First-principles data

With DFT-r2SCAN, we obtain for an O atom (bonded to 1 In and 2 Ga; 3.92 Å from the defect) at interstitial H (charge -1; as a hydroxyl; nearest metals Ga at 2.6 Å, Ga at 2.6 Å, Ga at 2.7 Å, Ga at 2.8 Å and Ga at 3.0 Å) in non-crystalline In-Ga oxide of metal composition In:Ga = 1:5 (remark: not checked against measurements; a learned potential made the glass; metals trap two of the electrons, and in HSE06 such forms are almost never as stable as charge +1; includes a lasting rearrangement of the glass; without the cell's charged background, about 0.2 eV higher per unit of positive charge; with the core hole its sign may differ) an O 1s binding energy shift in the initial-state approximation, relative to the O mean in the pristine film of 0.17 eV and a ΔEB(O 1s, initial state) with respect to the same site in the defect-free cell of 0.22 eV. Calculations on an O atom (bonded to 1 In and 2 Zn; 3.24 Å from the defect) at interstitial H (charge +1; as a hydroxyl; nearest metals Zn at 2.4 Å, In at 2.5 Å, Zn at 2.6 Å, Ga at 2.8 Å and Zn at 3.5 Å) in a-In–Ga–Zn–O with cation ratio In:Ga:Zn = 1:3:2 with DFT-r2SCAN (remark: not checked against measurements; a learned potential made the glass; without the cell's charged background, about 0.2 eV higher per unit of positive charge; with the core hole its sign may differ) yield an O 1s binding energy shift in the initial-state approximation, relative to the O mean in the pristine film of -0.07 eV and a ΔEB(O 1s, initial state) with respect to the same site in the defect-free cell of 0.17 eV. With DFT-r2SCAN, we obtain for an O atom (of a hydroxyl; neighbours Ga at 1.89 Å (which has 4 O), Zn at 2.15 Å (4 O), Zn at 2.15 Å (5 O); H at 0.977 Å; 0.98 Å from the defect) at interstitial H (charge +1; as a hydroxyl; nearest metals Ga at 2.3 Å, Zn at 2.6 Å, Zn at 2.6 Å, Ga at 3.1 Å and Zn at 3.1 Å) in amorphous Ga-Zn oxide (Ga:Zn = 2:1) (remark: not checked against measurements; a learned potential made the glass; without the cell's charged background, about 0.2 eV higher per unit of positive charge; with the core hole its sign may differ) an O 1s binding energy shift in the initial-state approximation, relative to the O mean in the pristine film of 1.22 eV and a ΔEB(O 1s, initial state) with respect to the same site in the defect-free cell of 1.86 eV. With DFT-r2SCAN, we obtain for an O atom (bonded to 3 In and 1 Zn; 3.45 Å from the defect) at interstitial H (charge +1; as a hydroxyl; nearest metals Zn at 2.4 Å, Zn at 2.5 Å, Zn at 2.5 Å, In at 2.8 Å and Zn at 2.9 Å) in amorphous In-Zn oxide (In:Zn = 2:1) (remark: not checked against measurements; a learned potential made the glass; without the cell's charged background, about 0.2 eV higher per unit of positive charge; with the core hole its sign may differ) an O 1s binding energy shift in the initial-state approximation, relative to the O mean in the pristine film of 0.35 eV and a ΔEB(O 1s, initial state) with respect to the same site in the defect-free cell of -0.02 eV. Calculations on an O atom (bonded to 1 In and 3 Zn; 2.96 Å from the defect) at an O vacancy holding one H (charge -1; as H on metal; the missing O was bonded to 1 In and 2 Zn; nearest metals Zn at 1.7 Å, Zn at 1.9 Å, In at 2.1 Å, Zn at 3.3 Å and Zn at 3.5 Å) in amorphous In-Zn oxide (In:Zn = 1:1) with DFT-r2SCAN (remark: not checked against measurements; a learned potential made the glass; it may ionize in a larger cell; metals trap two of the electrons, and in HSE06 such forms are almost never as stable as charge +1; without the cell's charged background, about 0.2 eV higher per unit of positive charge; with the core hole its sign may differ) yield an O 1s binding energy shift in the initial-state approximation, relative to the O mean in the pristine film of 0.30 eV and a ΔEB(O 1s, initial state) with respect to the same site in the defect-free cell of 0.39 eV. With DFT-r2SCAN, we obtain for an O atom (bonded to 2 Ga and 1 Zn; 3.37 Å from the defect) at an O vacancy (charge 0; the missing O was bonded to 1 Ga and 3 Zn; nearest metals Zn at 1.7 Å, Zn at 1.8 Å, Zn at 1.9 Å, Ga at 3.0 Å and Zn at 3.2 Å) in non-crystalline Ga-Zn oxide of metal composition Ga:Zn = 1:2 (remark: not checked against measurements; a learned potential made the glass; includes a lasting rearrangement of the glass; with the core hole its sign may differ) an O 1s binding energy shift in the initial-state approximation, relative to the O mean in the pristine film of -0.11 eV and a ΔEB(O 1s, initial state) with respect to the same site in the defect-free cell of -0.22 eV. With DFT-r2SCAN, we obtain for an O atom (bonded to 1 In and 2 Ga; to 1 In and 3 Ga without the defect; 2.10 Å from the defect) at an O vacancy holding two H (charge 0; as two H on metals; the missing O was bonded to 1 In, 1 Ga and 2 Zn; nearest metals Zn at 1.9 Å, Zn at 2.0 Å, In at 2.2 Å, Ga at 2.3 Å and Ga at 3.6 Å) in amorphous In-Ga-Zn oxide (In:Ga:Zn = 1:4:1) (remark: not checked against measurements; a learned potential made the glass; includes a lasting rearrangement of the glass; with the core hole its sign may differ) an O 1s binding energy shift in the initial-state approximation, relative to the O mean in the pristine film of 0.15 eV and a ΔEB(O 1s, initial state) with respect to the same site in the defect-free cell of 0.22 eV. With DFT-r2SCAN, we obtain for an O atom (bonded to 1 In and 2 Ga; 3.38 Å from the defect) at interstitial H (charge -1; as a hydroxyl; nearest metals Ga at 2.3 Å, In at 2.7 Å, In at 2.8 Å, In at 3.1 Å and Ga at 3.2 Å) in amorphous In-Ga-Zn oxide (In:Ga:Zn = 2:3:1) (remark: not checked against measurements; a learned potential made the glass; it may ionize in a larger cell; metals trap two of the electrons, and in HSE06 such forms are almost never as stable as charge +1; without the cell's charged background, about 0.2 eV higher per unit of positive charge; with the core hole its sign may differ) an O 1s binding energy shift in the initial-state approximation, relative to the O mean in the pristine film of -0.54 eV and a ΔEB(O 1s, initial state) with respect to the same site in the defect-free cell of -0.01 eV. Calculations on an O atom (bonded to 2 In and 1 Ga; to 3 In and 1 Ga without the defect; 2.42 Å from the defect) at an O vacancy holding two H (charge 0; as two H on metals; the missing O was bonded to 1 In, 2 Ga and 1 Zn; nearest metals Ga at 1.7 Å, Zn at 1.8 Å, In at 2.2 Å, Ga at 3.1 Å and In at 3.7 Å) in a-In–Ga–Zn–O with cation ratio In:Ga:Zn = 2:1:1 with DFT-r2SCAN (remark: not checked against measurements; a learned potential made the glass; with the core hole its sign may differ) yield an O 1s binding energy shift in the initial-state approximation, relative to the O mean in the pristine film of -0.22 eV and a ΔEB(O 1s, initial state) with respect to the same site in the defect-free cell of -0.35 eV. Calculations on an O atom (bonded to 1 Ga and 2 Zn; 3.87 Å from the defect) at an O vacancy holding two H (charge +2; as one H on metal and a hydroxyl; the missing O was bonded to 1 Ga and 2 Zn; nearest metals Ga at 1.7 Å, Zn at 2.1 Å, Zn at 2.1 Å, Zn at 2.9 Å and Zn at 3.8 Å) in non-crystalline Ga-Zn oxide of metal composition Ga:Zn = 1:1 with DFT-r2SCAN (remark: not checked against measurements; a learned potential made the glass; without the cell's charged background, about 0.2 eV higher per unit of positive charge; with the core hole its sign may differ) yield an O 1s binding energy shift in the initial-state approximation, relative to the O mean in the pristine film of -0.11 eV and a ΔEB(O 1s, initial state) with respect to the same site in the defect-free cell of 0.31 eV. Calculations on an O atom (bonded to 2 Ga and 1 Zn; 2.58 Å from the defect) at an O vacancy (charge 0; the missing O was bonded to 3 Ga; nearest metals Ga at 1.4 Å, Ga at 1.6 Å, Ga at 2.0 Å, Ga at 2.8 Å and Zn at 3.1 Å) in non-crystalline Ga-Zn oxide of metal composition Ga:Zn = 5:1 with DFT-r2SCAN (remark: not checked against measurements; a learned potential made the glass; with the core hole its sign may differ) yield an O 1s binding energy shift in the initial-state approximation, relative to the O mean in the pristine film of -0.49 eV and a ΔEB(O 1s, initial state) with respect to the same site in the defect-free cell of 0.11 eV. Calculations on an O atom (bonded to 2 In and 1 Zn; 3.03 Å from the defect) at an O vacancy holding two H (charge 0; as two H on metals; the missing O was bonded to 1 In, 1 Ga and 2 Zn; nearest metals Ga at 1.6 Å, Zn at 1.9 Å, In at 2.5 Å, Zn at 2.7 Å and Zn at 3.4 Å) in a-In–Ga–Zn–O with cation ratio In:Ga:Zn = 4:2:3 with DFT-r2SCAN (remark: not checked against measurements; a learned potential made the glass; with the core hole its sign may differ) yield an O 1s binding energy shift in the initial-state approximation, relative to the O mean in the pristine film of -0.45 eV and a ΔEB(O 1s, initial state) with respect to the same site in the defect-free cell of -0.10 eV. Calculations on an O atom (bonded to 2 Ga and 1 Zn; 3.70 Å from the defect) at interstitial H (charge -1; as a hydroxyl; nearest metals Ga at 2.3 Å, Zn at 2.5 Å, Ga at 2.5 Å, Ga at 2.8 Å and Zn at 3.0 Å) in a-In–Ga–Zn–O with cation ratio In:Ga:Zn = 1:1:2 with DFT-r2SCAN (remark: not checked against measurements; a learned potential made the glass; metals trap two of the electrons, and in HSE06 such forms are almost never as stable as charge +1; includes a lasting rearrangement of the glass; without the cell's charged background, about 0.2 eV higher per unit of positive charge; with the core hole its sign may differ) yield an O 1s binding energy shift in the initial-state approximation, relative to the O mean in the pristine film of -0.40 eV and a ΔEB(O 1s, initial state) with respect to the same site in the defect-free cell of -0.48 eV. With DFT-r2SCAN, we obtain for an O atom (bonded to 4 In; 2.88 Å from the defect) at an O vacancy holding two H (charge 0; as two H on metals; the missing O was bonded to 4 In; nearest metals In at 2.1 Å, In at 2.2 Å, In at 2.3 Å, In at 2.4 Å and Ga at 3.2 Å) in amorphous In-Ga-Zn oxide (In:Ga:Zn = 4:1:1) (remark: not checked against measurements; a learned potential made the glass; with the core hole its sign may differ) an O 1s binding energy shift in the initial-state approximation, relative to the O mean in the pristine film of 0.25 eV and a ΔEB(O 1s, initial state) with respect to the same site in the defect-free cell of 0.15 eV. With DFT-r2SCAN, we obtain for an O atom (bonded to 4 In; 1.88 Å from the defect) at an O vacancy with one H 3.1 Å away (charge -1; as H on metal; the missing O was bonded to 4 In; the metals nearest to the vacant site are In at 1.7 Å, In at 1.9 Å, In at 2.2 Å, In at 3.1 Å and In at 3.7 Å) in a-In–Ga–Zn–O with cation ratio In:Ga:Zn = 10:1:1 (remark: not checked against measurements; a learned potential made the glass; it may ionize in a larger cell; metals trap two of the electrons, and in HSE06 such forms are almost never as stable as charge +1; without the cell's charged background, about 0.2 eV higher per unit of positive charge; with the core hole its sign may differ) an O 1s binding energy shift in the initial-state approximation, relative to the O mean in the pristine film of 0.08 eV and a ΔEB(O 1s, initial state) with respect to the same site in the defect-free cell of 0.35 eV. Calculations on an O atom (bonded to 1 Ga and 2 Zn; 3.51 Å from the defect) at interstitial H (charge -1; as a hydroxyl; nearest metals Zn at 2.6 Å, Zn at 2.6 Å, Zn at 2.6 Å, Ga at 2.7 Å and Zn at 2.7 Å) in a-In–Ga–Zn–O with cation ratio In:Ga:Zn = 1:3:6 with DFT-r2SCAN (remark: not checked against measurements; a learned potential made the glass; metals trap two of the electrons, and in HSE06 such forms are almost never as stable as charge +1; includes a lasting rearrangement of the glass; without the cell's charged background, about 0.2 eV higher per unit of positive charge; with the core hole its sign may differ) yield an O 1s binding energy shift in the initial-state approximation, relative to the O mean in the pristine film of -0.32 eV and a ΔEB(O 1s, initial state) with respect to the same site in the defect-free cell of 0.07 eV. Calculations on an O atom (bonded to 3 In and 1 Zn; 3.53 Å from the defect) at interstitial H (charge +1; as a hydroxyl; nearest metals In at 2.5 Å, Ga at 2.6 Å, Zn at 2.6 Å, In at 2.6 Å and In at 2.7 Å) in a-In–Ga–Zn–O with cation ratio In:Ga:Zn = 3:1:1 with DFT-r2SCAN (remark: not checked against measurements; a learned potential made the glass; without the cell's charged background, about 0.2 eV higher per unit of positive charge; with the core hole its sign may differ) yield an O 1s binding energy shift in the initial-state approximation, relative to the O mean in the pristine film of 0.14 eV and a ΔEB(O 1s, initial state) with respect to the same site in the defect-free cell of 0.02 eV. Calculations on an O atom (bonded to 4 In; 2.97 Å from the defect) at an O vacancy holding one H (charge +1; as H on metal; the missing O was bonded to 2 In and 2 Zn; nearest metals Zn at 1.9 Å, Zn at 2.0 Å, In at 2.2 Å, In at 2.4 Å and Ga at 3.3 Å) in a-In–Ga–Zn–O with cation ratio In:Ga:Zn = 5:1:3 with DFT-r2SCAN (remark: not checked against measurements; a learned potential made the glass; without the cell's charged background, about 0.2 eV higher per unit of positive charge; with the core hole its sign may differ) yield an O 1s binding energy shift in the initial-state approximation, relative to the O mean in the pristine film of 0.29 eV and a ΔEB(O 1s, initial state) with respect to the same site in the defect-free cell of 0.03 eV. With DFT-r2SCAN, we obtain for an O atom (bonded to 3 In and 1 Ga; 3.22 Å from the defect) at interstitial H (charge +1; as a hydroxyl; nearest metals Ga at 2.3 Å, In at 2.4 Å, In at 2.6 Å, Ga at 2.7 Å and In at 2.9 Å) in non-crystalline In-Ga oxide of metal composition In:Ga = 1:2 (remark: not checked against measurements; a learned potential made the glass; without the cell's charged background, about 0.2 eV higher per unit of positive charge; with the core hole its sign may differ) an O 1s binding energy shift in the initial-state approximation, relative to the O mean in the pristine film of -0.36 eV and a ΔEB(O 1s, initial state) with respect to the same site in the defect-free cell of -0.09 eV. Calculations on an O atom (bonded to 3 In and 1 Zn; 3.92 Å from the defect) at interstitial H (charge -1; as H on metal; nearest metals Zn at 1.7 Å, In at 1.8 Å, In at 2.6 Å, In at 3.3 Å and Ga at 3.7 Å) in a-In–Ga–Zn–O with cation ratio In:Ga:Zn = 3:2:1 with DFT-r2SCAN (remark: not checked against measurements; a learned potential made the glass; usually not the lowest form at this charge; without the cell's charged background, about 0.2 eV higher per unit of positive charge; with the core hole its sign may differ) yield an O 1s binding energy shift in the initial-state approximation, relative to the O mean in the pristine film of -0.66 eV and a ΔEB(O 1s, initial state) with respect to the same site in the defect-free cell of 0.09 eV. With DFT-r2SCAN, we obtain for an O atom (bonded to 3 In and 1 Ga; 2.97 Å from the defect) at an O vacancy holding one H (charge +1; as H on metal; the missing O was bonded to 2 In and 1 Ga; nearest metals Ga at 1.9 Å, In at 2.1 Å, In at 2.2 Å, In at 3.4 Å and In at 3.6 Å) in non-crystalline In-Ga oxide of metal composition In:Ga = 2:1 (remark: not checked against measurements; a learned potential made the glass; without the cell's charged background, about 0.2 eV higher per unit of positive charge; with the core hole its sign may differ) an O 1s binding energy shift in the initial-state approximation, relative to the O mean in the pristine film of 0.74 eV and a ΔEB(O 1s, initial state) with respect to the same site in the defect-free cell of 0.17 eV. Calculations on an O atom (bonded to 3 Ga; 3.68 Å from the defect) (the higher in shift of 2 such) at an O vacancy holding two H (charge 0; as two H on metals; the missing O was bonded to 3 Ga; nearest metals Ga at 1.9 Å, Ga at 2.2 Å, Ga at 2.6 Å, Ga at 2.7 Å and Ga at 2.9 Å) in Ga2O3 (amorphous) with DFT-r2SCAN (remark: not checked against measurements; a learned potential made the glass; with the core hole its sign may differ) yield an O 1s binding energy shift in the initial-state approximation, relative to the O mean in the pristine film of 0.24 eV and a ΔEB(O 1s, initial state) with respect to the same site in the defect-free cell of 0.01 eV. Calculations on an O atom (bonded to 2 In and 1 Ga; 3.14 Å from the defect) at an O vacancy with one H 3.7 Å away (charge -1; as H on metal; the missing O was bonded to 1 In and 2 Ga; the metals nearest to the vacant site are In at 1.5 Å, In at 2.0 Å, In at 2.4 Å, In at 3.3 Å and Ga at 3.3 Å) in non-crystalline In-Ga oxide of metal composition In:Ga = 1:1 with DFT-r2SCAN (remark: not checked against measurements; a learned potential made the glass; it may ionize in a larger cell; metals trap two of the electrons, and in HSE06 such forms are almost never as stable as charge +1; without the cell's charged background, about 0.2 eV higher per unit of positive charge; with the core hole its sign may differ) yield an O 1s binding energy shift in the initial-state approximation, relative to the O mean in the pristine film of 0.14 eV and a ΔEB(O 1s, initial state) with respect to the same site in the defect-free cell of 0.12 eV. Calculations on an O atom (bonded to 2 In and 2 Zn; 2.45 Å from the defect) at interstitial H (charge +1; as a hydroxyl; nearest metals Zn at 2.5 Å, Zn at 2.5 Å, Zn at 2.5 Å, Zn at 2.6 Å and Zn at 2.8 Å) in a-In–Ga–Zn–O with cation ratio In:Ga:Zn = 5:1:6 with DFT-r2SCAN (remark: not checked against measurements; a learned potential made the glass; includes a lasting rearrangement of the glass; without the cell's charged background, about 0.2 eV higher per unit of positive charge; with the core hole its sign may differ) yield an O 1s binding energy shift in the initial-state approximation, relative to the O mean in the pristine film of -0.06 eV and a ΔEB(O 1s, initial state) with respect to the same site in the defect-free cell of 0.02 eV. Calculations on an O atom (neighbours Zn at 1.88 Å (which has 4 O), Zn at 1.97 Å (3 O), Zn at 1.98 Å (4 O), Zn at 2.05 Å (4 O); 2.69 Å from the defect) at an O vacancy holding one H (charge -1; as H on metal; the missing O was bonded to 1 In, 1 Ga and 2 Zn; nearest metals Ga at 1.7 Å, Zn at 1.9 Å, In at 2.1 Å, Zn at 2.2 Å and Zn at 3.4 Å) in amorphous InGaZnO4 quenched at 270 K/ps with DFT-r2SCAN (remark: not checked against measurements; a learned potential made the glass; metals trap two of the electrons, and in HSE06 such forms are almost never as stable as charge +1; without the cell's charged background, about 0.2 eV higher per unit of positive charge; with the core hole its sign may differ) yield an O 1s binding energy shift in the initial-state approximation, relative to the O mean in the pristine film of 0.06 eV and a ΔEB(O 1s, initial state) with respect to the same site in the defect-free cell of -0.39 eV. Calculations on an O atom (bonded to 2 In and 2 Zn; 2.85 Å from the defect) at an O vacancy holding one H (charge -1; as H on metal; the missing O was bonded to 4 Zn; nearest metals Zn at 1.8 Å, Zn at 1.8 Å, Zn at 2.0 Å, Zn at 2.1 Å and Zn at 2.9 Å) in non-crystalline In-Zn oxide of metal composition In:Zn = 1:2 with DFT-r2SCAN (remark: not checked against measurements; a learned potential made the glass; it may ionize in a larger cell; metals trap two of the electrons, and in HSE06 such forms are almost never as stable as charge +1; without the cell's charged background, about 0.2 eV higher per unit of positive charge; with the core hole its sign may differ) yield an O 1s binding energy shift in the initial-state approximation, relative to the O mean in the pristine film of 0.22 eV and a ΔEB(O 1s, initial state) with respect to the same site in the defect-free cell of 0.05 eV. With DFT-r2SCAN, we obtain for an O atom (bonded to 4 Zn; 3.22 Å from the defect) at interstitial H (charge -1; as a hydroxyl; nearest metals Zn at 2.4 Å, Zn at 2.5 Å, Zn at 2.7 Å, Zn at 2.8 Å and In at 2.8 Å) in non-crystalline In-Zn oxide of metal composition In:Zn = 1:5 (remark: not checked against measurements; a learned potential made the glass; it may ionize in a larger cell; metals trap two of the electrons, and in HSE06 such forms are almost never as stable as charge +1; includes a lasting rearrangement of the glass; without the cell's charged background, about 0.2 eV higher per unit of positive charge; with the core hole its sign may differ) an O 1s binding energy shift in the initial-state approximation, relative to the O mean in the pristine film of 0.20 eV and a ΔEB(O 1s, initial state) with respect to the same site in the defect-free cell of 0.39 eV. Calculations on an O atom (bonded to 2 In and 1 Ga; 3.94 Å from the defect) at interstitial H (charge +1; as a hydroxyl; nearest metals Ga at 2.4 Å, In at 2.6 Å, In at 2.7 Å, In at 2.9 Å and In at 3.1 Å) in non-crystalline In-Ga oxide of metal composition In:Ga = 3:1 with DFT-r2SCAN (remark: not checked against measurements; a learned potential made the glass; without the cell's charged background, about 0.2 eV higher per unit of positive charge; with the core hole its sign may differ) yield an O 1s binding energy shift in the initial-state approximation, relative to the O mean in the pristine film of -0.05 eV and a ΔEB(O 1s, initial state) with respect to the same site in the defect-free cell of 0.06 eV. Calculations on an O atom (bonded to 2 In and 1 Zn; 3.11 Å from the defect) at interstitial H (charge -1; as H on metal; nearest metals Zn at 1.6 Å, Ga at 2.9 Å, In at 3.0 Å, Zn at 3.0 Å and In at 3.5 Å) in amorphous In-Ga-Zn oxide (In:Ga:Zn = 2:1:2) with DFT-r2SCAN (remark: not checked against measurements; a learned potential made the glass; usually not the lowest form at this charge; without the cell's charged background, about 0.2 eV higher per unit of positive charge; with the core hole its sign may differ) yield an O 1s binding energy shift in the initial-state approximation, relative to the O mean in the pristine film of -0.07 eV and a ΔEB(O 1s, initial state) with respect to the same site in the defect-free cell of -0.06 eV. Calculations on an O atom (bonded to 4 Zn; 2.85 Å from the defect) at an O vacancy holding one H (charge +1; as H on metal; the missing O was bonded to 5 Zn; nearest metals Zn at 2.1 Å, Zn at 2.1 Å, Zn at 2.4 Å, Zn at 2.4 Å and Zn at 2.8 Å) in non-crystalline Ga-Zn oxide of metal composition Ga:Zn = 1:5 with DFT-r2SCAN (remark: not checked against measurements; a learned potential made the glass; without the cell's charged background, about 0.2 eV higher per unit of positive charge; with the core hole its sign may differ) yield an O 1s binding energy shift in the initial-state approximation, relative to the O mean in the pristine film of 0.53 eV and a ΔEB(O 1s, initial state) with respect to the same site in the defect-free cell of 0.36 eV. Calculations on an O atom (bonded to 1 In and 3 Zn; 3.88 Å from the defect) at an O vacancy (charge 0; the missing O was bonded to 3 In and 1 Zn; nearest metals In at 1.8 Å, In at 2.0 Å, Zn at 2.5 Å, In at 2.7 Å and In at 3.5 Å) in non-crystalline In-Zn oxide of metal composition In:Zn = 1:3 with DFT-r2SCAN (remark: not checked against measurements; a learned potential made the glass; it may ionize in a larger cell; with the core hole its sign may differ) yield an O 1s binding energy shift in the initial-state approximation, relative to the O mean in the pristine film of -0.08 eV and a ΔEB(O 1s, initial state) with respect to the same site in the defect-free cell of 0.03 eV. Calculations on an O atom (neighbours Zn at 1.86 Å (which has 4 O), Zn at 2.01 Å (5 O), In at 2.12 Å (5 O), In at 2.27 Å (5 O); 2.72 Å from the defect) at an O vacancy (charge 0; the missing O was bonded to 2 In and 2 Zn; nearest metals In at 1.6 Å, Zn at 1.9 Å, In at 2.2 Å, Zn at 2.7 Å and In at 3.8 Å) in non-crystalline In-Zn oxide of metal composition In:Zn = 5:1 with DFT-r2SCAN (remark: not checked against measurements; a learned potential made the glass; it may ionize in a larger cell; with the core hole its sign may differ) yield an O 1s binding energy shift in the initial-state approximation, relative to the O mean in the pristine film of 0.41 eV and a ΔEB(O 1s, initial state) with respect to the same site in the defect-free cell of 0.42 eV.